Computed values

Crystal; Case; Functional; Remark; Segregation energy from the same sort of site in bulk NiAl (negative if bound) at the most stable site [eV]
Σ9 (221) symmetric tilt grain boundary about the [1-10] axis in CsCl-type NiAl with Mo in place of Al; 1.35 solutes per nm² of boundary; PBEsol; "not checked against measurements; a lower structure may exist"; -0.82